{"compound": "ZnO", "system": "(110) film, about 10 Å thick, with Cd for the outermost Zn", "method": "DFT (PBE)", "E_vac − E_CBM [eV]": 4.91}
{"compound": "CoCu", "space_group": "P-6m2, #187", "method": "DFT (r2SCAN)", "magnetic moment per atom [μB/atom]": 0.89}
{"compound": "SiGe", "space_group": "P1", "system": "As substituting for Ge (site 6 of 6), 1 in 24", "method": "PET-MAD-S 1.6 (machine-learned potential)", "energy of substitution [eV]": 0.22}
{"compound": "GeSiN2O(010)", "space_group": "Cm, #8", "system": "7.5 Å thick", "method": "HSE03", "E_vac − E_CBM [eV]": 4.69}
{"compound": "CdI2-type FeI2", "method": "DFT (PBEsol)", "DOS within ~0.2 eV of EF [states/eV per atom]": 1.458, "avg. Fermi velocity vF [10⁵ m/s]": 0.714, "spin polarization around the Fermi energy [%]": -100, "maximum local spin moment [Bohr magnetons]": 3.278, "experimental value": "ordered moment 3.7 μB (CdI2 type, for Fe)"}
{"compound": "beta-GaS", "system": "nanosheet, 1 ML", "method": "r2SCAN+D3(BJ)", "E_vac − E_CBM [eV]": 3.73}
{"compound": "NbMoS4", "space_group": "P-6m2, #187", "system": "at a (0001) biaxial strain of +3%", "method": "GFN1-xTB (tight binding)", "remark": "doubtful: it relaxed to a cell whose proportions differ from the given one's by over 8%", "DOS within ~0.4 eV of EF [states/eV per atom]": 0.479}
{"compound": "Si3CO8", "space_group": "C2, #5", "method": "DFT (PBEsol)", "unit-cell edge length a [Å]": 6.568, "lattice parameter b [Å]": 6.560, "unit-cell parameter c [Å]": 6.519}
{"compound": "Li2S3", "space_group": "Cmc21, #36", "method": "DFT (PBEsol)", "formation energy per atom [eV per atom]": -0.74}
{"compound": "LaAgAl3", "space_group": "I4mm, #107", "method": "PET-MAD-S 1.6 (machine-learned potential)", "atomic volume [Å^3/atom]": 20.9}
{"compound": "In2SeS", "space_group": "R3m, #160", "system": "nanosheet, 4-layer", "method": "HSE06@PBE", "computed band gap Eg [eV]": 1.36}
{"compound": "In9AlGa2Se12", "space_group": "P31m, #157", "method": "rev-vdW-DF2", "electron band mass [m0]": 0.08}
{"compound": "MnCoPd2(110)", "space_group": "Pmmm, #47", "system": "8.9 Å thick", "method": "DFT (PBE)", "average nearest-neighbor distance [Å]": 2.571, "height difference between the highest and lowest nuclei in the film [Å]": 6.784, "shortest interatomic contact [Å]": 2.421}
{"compound": "HfTiS4", "space_group": "Pc, #7", "method": "LAK", "computed largest eigenvalue gap in the neighborhood of the Fermi level [eV]": 0.780, "computed energy gap between occupied and unoccupied states [eV]": 0.780}
{"compound": "Pb3HfZrTiO9", "space_group": "P3m1, #156", "method": "DFT (PBEsol)", "remark": "doubtful", "electron band mass [m0]": 1.39}
{"compound": "CdSnAs2(11-20)", "space_group": "R-3m, #166", "system": "8.0 Å thick", "method": "optB88-vdW", "remark": "doubtful: it includes the strain energy of another functional's geometry", "surface formation energy [J m-2]": 0.55}
{"compound": "YB2C2", "space_group": "P4/mbm, #127", "method": "DFT (PBEsol)", "DOS within ~0.2 eV of EF [states/eV per atom]": 0.174}
{"compound": "Ge5Si", "space_group": "Imm2", "system": "(100) surface, 6.1 Å film, hydrogen-capped", "method": "DFT (PBE)", "ionization energy [eV]": 4.68}
{"compound": "AlIn3Ga2P2Sb4", "space_group": "C2", "method": "DFT (PBEsol)", "longitudinal acoustic velocity (polycrystalline average) [km s⁻¹]": 4.203, "transverse sound velocity vt of the polycrystalline aggregate [km s⁻¹]": 2.327, "Debye temperature from elastic wave velocities [K]": 253.0}
{"compound": "In2GaSe3", "space_group": "Cm, #8", "method": "PBE+D3(BJ)", "unit-cell edge length a [Å]": 19.98, "lattice parameter b [Å]": 3.932, "unit-cell parameter c [Å]": 9.366, "mass density [g/cm^3]": 5.394, "average nearest-neighbor distance [Å]": 2.561, "conventional unit-cell parameter β [°]": 116.1}
{"compound": "Zr2S2SeTe", "space_group": "P3m1, #156", "method": "PBE+D3(BJ)", "DOS within ~0.4 eV of EF [states/eV per atom]": 0.546}
{"compound": "PtPdSi2", "space_group": "Pmn21", "system": "(100) surface, 7.1 Å film", "method": "DFT (PBE)", "average nearest-neighbor distance [Å]": 2.400, "height difference between the highest and lowest nuclei in the film [Å]": 5.268, "shortest interatomic contact [Å]": 2.365}
{"compound": "Sr3Zr2SnO9", "space_group": "Cmmm, #65", "method": "DFT (PBEsol)", "remark": "doubtful", "hole eff. mass (directional harmonic avg.) [m0]": 1.176}
{"compound": "TiN(001)", "system": "8.5 Å thick", "method": "DFT (PBE)", "surface formation energy [J m-2]": 1.29}